First-principles data

Task: estimate the optB86b-vdW result for tetragonal Ni₆SiGa (space group P4/mmm).
Answer: average DOS within approximately ±0.2 eV of the Fermi level 0.919 states/eV per atom, spin polarization around the Fermi energy -30.93 % and max. atomic spin moment m_s 0.174 μ_B

Task: estimate the LDA result for trigonal HfTiBS (space group P3̄m1).
Answer: average DOS within approximately ±0.2 eV of the Fermi level 0.493 states/eV per atom